otherwise clean GaN(10-10) under +1.5% in-plane strain, reaction NH3(g) + CH3* → NH2* + CH4(g) (exchange with a surface group; the molecule's H atom bonds to the surface group's C atom, and the rest of the molecule stays on the surface) at a surface Ga atom, H bonded to a neighbouring N, A = 1.35 nm² per cell by r²SCAN+rVV10 (remark: not checked against measurements) → E_ads of the unreacted molecule (negative = bound) -1.64 eV, net reaction energy including product desorption, from separated reactants to separated products -0.41 eV, reaction energy from separated reactants to adsorbed products, before desorption -0.28 eV
Cl/Ge(001)-(2×1), reaction Ge2H6(g) + Cl* → GeH3* + GeH3Cl(g) (exchange with a surface group; the two bonds swap partners) at a surface Sn atom next to Ge, A = 2.56 nm² per surface cell by rev-vdW-DF2//r²SCAN+rVV10 (remark: not checked against measurements) → E_ads of the unreacted molecule (negative = bound) -0.26 eV
Si0.5Ge0.5(100)-(2×1) with its dimer atoms each bearing one F, etch step F2(g) → F (on a further Ge) + F (on the site's own Ge), with none of the surface's bonds parted, though Si-Ge is stretched to 2.9 Å (the first reaction of F2 near the Ge-Si dimer bond of (*Ge)2(*SiF)GeF), surface area of 1.22 nm² per cell by HSE06-D3(BJ)//r²SCAN+rVV10 (remark: not checked against measurements; one random arrangement of the alloy) → adsorption energy E_ads prior to reaction, with negative values for exothermic adsorption 0.00 eV
clean m-ZrO2 (001) surface, etch step *ZrCl + HCl(g) → *ZrCl-Cl + H (on 1 O), where Cl is shared with Zr (HCl splitting its H-Cl bond; once the site has reacted with 1 HCl), simulation cell of 1.07 nm² by rev-vdW-DF2//r²SCAN+rVV10 (remark: not checked against measurements; the surface is metastable, as it has a lower form) → adsorption energy ΔE_ads of the unreacted species (more negative = more strongly bound) -0.44 eV, E_rxn (product minus isolated reactants) -1.01 eV, energy change for the same dissociation from isolated reactants to the lowest-energy product found, in any bonding arrangement -1.69 eV
hydroxylated α-Al2O3(0001), with 15.3 bridging OH per nm², reaction O-H* + VO(OiPr)3 → O-VO(OiPr)2* + iPrOH (first ligand exchange), 1.37 nm² cell by rev-vdW-DF2//r²SCAN+rVV10 (remark: not checked against measurements) → E_ads of the unreacted molecule (negative = bound) -1.33 eV, net reaction energy including product desorption, from separated reactants to separated products -0.49 eV, reaction energy ΔE, separated reactants → separated products, at the most favorable site found -0.63 eV, reaction energy from separated reactants to adsorbed products, before desorption -0.73 eV, desorption energy of the gas-phase product 0.24 eV
α-AlF3(01-12) with one added AlF3 unit, ligand transfer F* + CCl4 → Cl* + CFCl3, which hands Cl to the added Al atom (originally bonded to 5 F), 1.92 nm² cell by rev-vdW-DF2//r²SCAN+rVV10 (remark: not checked against measurements) → adsorption energy E_ads prior to reaction, with negative values for exothermic adsorption -0.54 eV, reaction energy ΔE = E(separated products) − E(separated reactants) 0.15 eV, reaction energy from the separated reactants to the adsorbed products, before desorption 0.71 eV
H-covered Si(110), reaction GeH3SiH3(g) + H* → GeH3* + SiH4(g) (exchange with a surface group; the molecule's Ge atom gives one of its own H atoms to the leaving group, and takes the surface's) at a surface Si atom, 1.25 nm² cell by RPBE//r²SCAN+rVV10 (remark: not checked against measurements) → binding energy of the reactant to the surface (negative if bound) 0.12 eV, reaction energy after byproduct desorption, relative to the separated reactants 0.10 eV, reaction energy from isolated reactants to adsorbed products (before desorption) 0.18 eV, E_des of the gas-phase product -0.08 eV
amorphous SiO2 slab carrying 4.1 F atoms per nm² of surface, etch step (*O)2SiF2 + ClF3(g) → (*O)SiF3 + *OClF2 (ClF3 breaking the Si-O back bond; once the site has reacted with 1 HF), Si site with initial bond lengths Si-F 1.56, 1.57 Å and Si-O 1.60, 1.60 Å, breaking the 1.60 Å bond, 1.45 nm² cell by HSE06-D3(BJ)//r²SCAN+rVV10 with a CCSD(T) cluster correction (remark: not checked against measurements; one patch of a glass that a learned potential made; one site of one small amorphous model; the surface is metastable, as it has a lower form) → adsorption energy ΔE_ads of the unreacted species (more negative = more strongly bound) -0.30 eV, E_rxn (product minus isolated reactants) -0.34 eV
clean (111) surface of germanium in its 2×2 adatom reconstruction, reaction SnH4(g) → SnH3* + H* (dissociative adsorption; SnH3 goes to the Ge rest atom and H to the Ge adatom) at an adatom and the nearest rest atom (bare Ge and bare Ge), A = 1.66 nm² per surface cell by RPBE//r²SCAN+rVV10 (remark: not checked against measurements) → E_ads of the unreacted molecule (negative = bound) 0.16 eV, energy change on going from the separated reactants to the product -0.56 eV
β-Si3N4(0001) with surface group densities of 6.0 nm⁻² for NH2 and 6.0 nm⁻² for NH, etch step (*N)SiF3 + CHF3(g) → *N(CHF2) + SiF4(g) (CHF3 breaking the last Si-N back bond; once the site has reacted with 2 HF), simulation cell of 1.50 nm² by RPBE//r²SCAN+rVV10 (remark: not checked against measurements) → adsorption energy ΔE_ads of the unreacted species (more negative = more strongly bound) 0.17 eV, reaction energy ΔE_r (free reactants → free products) -0.54 eV, reaction energy ΔE at the most favourable site found (isolated reactants to isolated products) -0.69 eV, reaction energy from separated reactants to adsorbed products -0.22 eV
β-ZrF4(100) with one extra ZrF4 unit, ligand transfer F* + SnCl4 → Cl* + SnFCl3, which hands Cl to the added Zr atom (originally bonded to 6 F), surface area of 1.54 nm² per cell by ωB97M-V//r²SCAN+rVV10 (remark: not checked against measurements) → adsorption energy E_ads prior to reaction, with negative values for exothermic adsorption -0.83 eV, reaction energy ΔE = E(separated products) − E(separated reactants) 0.65 eV, reaction energy from the separated reactants to the adsorbed products, before desorption -0.56 eV, desorption energy of the volatile product 1.21 eV
4H-SiC(0001):OH (one OH per top Si), reaction O-H* + Ti(NMe2)4 → O-Ti(NMe2)3* + HNMe2 (first ligand exchange), A = 0.98 nm² per surface cell by rev-vdW-DF2//r²SCAN+rVV10 (remark: not checked against measurements; on the hexagonally stacked one of this polytype's two terraces) → E_ads of the unreacted molecule (negative = bound) -0.60 eV, net reaction energy including product desorption, from separated reactants to separated products -0.83 eV, reaction energy from separated reactants to adsorbed products, before desorption -0.57 eV
clean InAs(001)-β2(2×4), reaction Zn(CH3)2(g) → ZnCH3* + CH3* (dissociative adsorption; ZnCH3 goes to the As atom and CH3 to the In atom) at a threefold atom at the trench's edge and the dimer atom that it bears (bare In and bare As), A = 2.96 nm² per surface cell by r²SCAN+rVV10 (remark: not checked against measurements) → E_ads of the unreacted molecule (negative = bound) -0.86 eV, energy change on going from the separated reactants to the product -0.99 eV
otherwise clean GaP(110), reaction PH3(g) + Cl* → PH2* + HCl(g) (exchange with a surface group; the molecule's H atom bonds to the surface group's Cl atom, and the rest of the molecule stays on the surface) at a surface Ga atom, a neighbouring P bears H, 1.25 nm² cell by r²SCAN+rVV10 (remark: not checked against measurements) → binding energy of the reactant to the surface (negative if bound) -1.16 eV, reaction energy after byproduct desorption, relative to the separated reactants 0.99 eV, reaction energy from isolated reactants to adsorbed products (before desorption) 0.55 eV, E_des of the gas-phase product 0.44 eV
otherwise clean In0.25Ga0.75N(10-10), reaction NH3(g) + CH3* → NH2* + CH4(g) (exchange with a surface group; the molecule's H atom bonds to the surface group's C atom, and the rest of the molecule stays on the surface) at a surface Ga atom, a neighbouring N bears H, 1.39 nm² cell by RPBE//r²SCAN+rVV10 (remark: not checked against measurements; one random arrangement of the alloy) → E_ads of the unreacted molecule (negative = bound) -0.94 eV, net reaction energy including product desorption, from separated reactants to separated products -0.36 eV, reaction energy from separated reactants to adsorbed products, before desorption -0.20 eV, desorption energy of the gas-phase product -0.16 eV
hydroxylated monoclinic HfO2(-111), with 2.3 terminal OH and 2.3 bridging OH per nm², reaction O-TaCl4* + H2O → O-TaCl3(OH)* + HCl (co-reactant's ligand exchange; following O-H* + TaCl5 → O-TaCl4* + HCl; the grafted Ta is bonded to two O of the surface), in-plane supercell area of 1.31 nm² by RPBE//r²SCAN+rVV10 (remark: not checked against measurements; includes a rearrangement of the surface; the reference surface relaxed to a lower form; the surface rearranged as it relaxed) → binding energy of the reactant to the surface (negative if bound) -0.86 eV
fluorinated β-Ga2O3(010), with 11.6 F per nm², ligand transfer F* + Htfac → tfac* + HF (tfac = trifluoroacetylacetonate), which hands tfac to a top Ga atom (originally bonded to 3 F and 2 O), 1.37 nm² cell by HSE06-D3(BJ)//r²SCAN+rVV10 (remark: not checked against measurements; the surface is metastable, as it has a lower form) → adsorption energy E_ads prior to reaction, with negative values for exothermic adsorption -1.59 eV, reaction energy ΔE = E(separated products) − E(separated reactants) -0.69 eV, ΔE (separated reactants → separated products, most stable surface structure found) -0.79 eV
(0001) LaF3, ligand transfer F* + Al(CH3)3 → CH3* + AlF(CH3)2, which hands CH3 to a top La atom (originally bonded to 9 F; already with 2 CH3 in place of as many F), surface area of 1.33 nm² per cell by ωB97M-V//r²SCAN+rVV10 (remark: not checked against measurements) → adsorption energy E_ads prior to reaction, with negative values for exothermic adsorption -1.58 eV, reaction energy from the separated reactants to the adsorbed products, before desorption -0.28 eV
hydroxylated (0001) surface of wurtzite-type ZnO, bearing 5.6 bridging OH groups per square nanometre, reaction OH* + N2H4 → NHNH2* + H2O (surface group's replacement), A = 1.08 nm² per surface cell by ωB97M-V//r²SCAN+rVV10 (remark: not checked against measurements; a more strongly bound state lies off this path; the polar slab has an unscreened field) → E_ads of the unreacted molecule (negative = bound) -1.37 eV
ScF3(100) at its fivefold site, ligand transfer F* + Zn(CH3)2 → CH3* + ZnF(CH3), which hands CH3 to a top Sc atom (originally bonded to 5 F), surface area of 1.62 nm² per cell by r²SCAN+rVV10 (remark: not checked against measurements) → adsorption energy E_ads prior to reaction, with negative values for exothermic adsorption -1.31 eV, ΔE (separated reactants → separated products, most stable surface structure found) 1.70 eV
bare MgO(100), ligand transfer O* + BBr3 → O-BBr2* + Br*, which hands Br to a top Mg atom (originally bonded to 5 O), 1.41 nm² cell by ωB97M-V//r²SCAN+rVV10 (remark: not checked against measurements) → adsorption energy E_ads prior to reaction, with negative values for exothermic adsorption -2.45 eV
Co(0001) clean surface, reaction Ni(CO)4 → Ni(CO)3* + CO* (dissociative adsorption), A = 0.84 nm² per surface cell by rev-vdW-DF2//r²SCAN+rVV10 (remark: not checked against measurements) → E_ads of the unreacted molecule (negative = bound) -2.89 eV, energy change on going from the separated reactants to the product -3.16 eV
SrTiO3(001) (tetragonal phase, SrO termination, no adsorbates), etch step CF3I(g) → CF3 (on 1 O and 2 Sr) + I (on 2 Sr), with the surface's Ti-O, Sr-O and Sr-O parted (CF3I breaking its C-I bond), surface area of 1.21 nm² per cell by ωB97M-V//r²SCAN+rVV10 (remark: not checked against measurements) → adsorption energy E_ads prior to reaction, with negative values for exothermic adsorption -0.80 eV, energy change from the separated reactants to the product -3.76 eV
bare Ta(110), reaction NH3 → NH2* + H* (dissociative adsorption), 1.23 nm² cell by rev-vdW-DF2//r²SCAN+rVV10 (remark: not checked against measurements) → E_ads of the unreacted molecule (negative = bound) -1.06 eV, energy change on going from the separated reactants to the product -2.35 eV